Simulation summary

| Formula | Symmetry | Functional | Result |
|---|---|---|---|
| Mo₂TaZr | Imm2, no. 44 | r²SCAN | imaginary part of the interband dielectric function at 3 eV 22; imaginary part of the interband dielectric function at 5 eV 16 |
| In₂Ca₂Sr₂N | I4₁/amd, no. 141 | r²SCAN | imaginary part of the interband dielectric function at 3 eV 11; imaginary part of the interband dielectric function at 5 eV 4.4 |
| Sc2BiP | R-3m | r²SCAN | imaginary part of the interband dielectric function at 3 eV 16; imaginary part of the interband dielectric function at 5 eV 8.3 |
| PdSbAs₂ | C2/m, no. 12 | r²SCAN | imaginary part of the interband dielectric function at 3 eV 17; imaginary part of the interband dielectric function at 5 eV 6.7 |
| Ga₄Au₃AgCa₂ | P4̄m2, no. 115 | r²SCAN | imaginary part of the interband dielectric function at 3 eV 5.1; imaginary part of the interband dielectric function at 5 eV 6.1 |
| Rb2Al2SnSi | P4mm | r²SCAN | imaginary part of the interband dielectric function at 3 eV 17; imaginary part of the interband dielectric function at 5 eV 6.6 |
| ScNi2Rh | P4/mmm | r²SCAN | imaginary part of the interband dielectric function at 0.5 eV 22; imaginary part of the interband dielectric function at 0.75 eV 34; imaginary part of the interband dielectric function at 1 eV 42; imaginary part of the interband dielectric function at 1.25 eV 33; imaginary part of the interband dielectric function at 1.5 eV 22; imaginary part of the interband dielectric function at 2 eV 25 |
| Ga₃ZnSb₄ | I4̄2m, no. 121 | r²SCAN+rVV10 | imaginary part of the interband dielectric function at 0.5 eV 1.4; imaginary part of the interband dielectric function at 0.75 eV 5.9; imaginary part of the interband dielectric function at 1 eV 7.5; imaginary part of the interband dielectric function at 1.25 eV 5.6; imaginary part of the interband dielectric function at 1.5 eV 2.8; imaginary part of the interband dielectric function at 2 eV 6.4 |
| ZrNbMo | I4mm | r²SCAN | imaginary part of the interband dielectric function at 3 eV 19; imaginary part of the interband dielectric function at 5 eV 15 |
| Sn₂ZnCuAs₄ | I4̄, no. 82 | r²SCAN+rVV10 | imaginary part of the interband dielectric function at 3 eV 8.9; imaginary part of the interband dielectric function at 5 eV 12 |
| BiInNb₆ | Pm3̄, no. 200 | r²SCAN | imaginary part of the interband dielectric function at 3 eV 21; imaginary part of the interband dielectric function at 5 eV 9.7 |
| Rh₃ScP₂ | C2/m, no. 12 | r²SCAN | imaginary part of the interband dielectric function at 3 eV 16; imaginary part of the interband dielectric function at 5 eV 8.6 |